Simulation summary

[ωB97M-V//ωB97X-D3(BJ)] gas-phase ion-pair formation e⁻ + ZrCl4(py) → ZrCl4⁻ + pyridine⁺ + e⁻, py: pyridine (remark: not checked against measurements): thermochemical threshold energy at 0 K = 8.42 eV
[r2SCAN+rVV10] AbC CbA-stacked bilayer HfSe₂ with antiparallel layer orientation, biaxial strain of -4%, stacking sequence read from the bottom up, capital letters denote anions (remark: not checked against measurements): energy relative to AbC AcB stacking = 67.00 meV per unit cell, interlayer spacing between the facing atomic planes = 3.696 Å